In₅AsSb₄ (Cm, #8), v_Sb× defect (site 2 of 4), 30-atom cell, μi = μi(pure element) by r2SCAN+D3(BJ)-ATM+SOC (remark: doubtful: it includes the strain energy of another functional's geometry) => formation enthalpy 2.66 eV